Calculated properties

interstitial-type H defect near the interface of an orthorhombic HfO2(100) layer on non-crystalline Al2O3 (6.3 Å deep on the o-HfO2 side of interface 2, +1 charge state bonded to 1 O, -1 charge state bonded to 2 Hf) was studied in hybrid DFT (HSE06) (remark: one site in one model; shallow levels aren't counted; its depth differs with its charge), where its favored charge state at EF = EV of orthorhombic HfO2 equals 1 e and its lowest-energy charge state with the Fermi level at the conduction-band minimum of orthorhombic HfO2 equals -1 e.